Relaxed structures from a DFT study of Ta on Sc's site in ScAl7N8 (Cm)

They can include metastable forms and reference structures, such as a clean host or a free molecule. Learned potentials proposed many of the starting structures, and made any amorphous part.

A periodic cell (Al28N32Sc3Ta, charge -2, atomic moments summing to 1.1 μB), relaxed in r2SCAN with forces of up to 0.10 eV/Å left:
64
Lattice="-5.0116 6.3218 5.4805 5.0116 6.3218 -5.4805 -5.0257 6.3218 -5.484" pbc="T T T"
Al 0.006 11.092 -8.206
N -0.621 9.514 -7.407
Al -2.494 9.499 -7.321
Al -2.436 12.643 -7.273
N -0.524 12.643 -7.215
Al -0.049 6.321 -5.473
N 1.882 6.322 -5.46
Al -4.955 9.28 -5.521
N 2.058 9.444 -5.49
N -2.977 9.494 -5.456
Sc -0.016 9.494 -5.458
Sc -5.026 12.646 -5.472
N -2.974 15.791 -5.456
Al -4.952 16.018 -5.528
N -2.835 6.323 -5.429
N -2.943 12.643 -5.45
N -5.561 10.894 -4.562
N -5.561 14.399 -4.563
N -0.583 7.812 -4.485
Al -2.466 7.899 -4.523
Al 2.543 7.868 -4.524
Al -2.447 11.08 -4.504
Al -2.448 14.206 -4.505
N -5.643 7.876 -4.437
N -0.55 11.153 -4.419
N -5.646 17.412 -4.434
Al -5.034 11.005 -2.777
Al -5.035 14.283 -2.778
N -3.099 4.736 -2.718
Al 0.021 4.774 -2.727
N 1.924 4.773 -2.697
Al -5.006 7.872 -2.727
N -3.099 7.906 -2.718
Al 0.021 7.865 -2.728
N 1.926 7.868 -2.698
N -3.138 11.029 -2.73
N -3.138 14.258 -2.731
Al 0.094 11.05 -2.606
N -0.856 12.646 -2.019
N -0.568 3.225 -1.859
N -0.635 6.32 -1.928
N -0.571 9.41 -1.862
N -5.632 9.451 -1.929
N -5.56 12.644 -1.875
Al -2.459 3.16 -1.834
Al -2.511 6.321 -1.843
Al -7.505 9.465 -1.842
Al -2.46 9.481 -1.834
Al -7.537 12.642 -1.846
Al -2.681 12.644 -1.838
N -2.99 6.322 0.021
Sc -5.03 9.471 0.021
N -2.955 9.522 -0.009
Al -4.955 6.32 0.106
Al -2.408 4.681 0.901
Al -2.408 7.963 0.902
Al -7.479 11.066 0.956
Al -2.47 11.097 0.958
N -5.595 11.152 0.996
N -5.563 7.811 1.057
N -2.986 4.695 2.686
N -2.989 7.947 2.688
Al -4.919 7.912 2.865
Ta -4.869 6.316 5.11
